Computed values

formula, space group, method, shear modulus [GPa], E-modulus [GPa], Poisson's ratio (μ), density ρ [g/cc], modulus of hydrostatic compression [GPa], universal anisotropy factor A_U, experiment
SrOs2P2, I4/mmm, r²SCAN, 52.1, 134, 0.28, 9.41, 86.6, 2.8, -
Pb2P2O7, P-1, r²SCAN, 22.5, 58.7, 0.31, 6.29, 46.3, 2.5, density = 6.52 g/cm³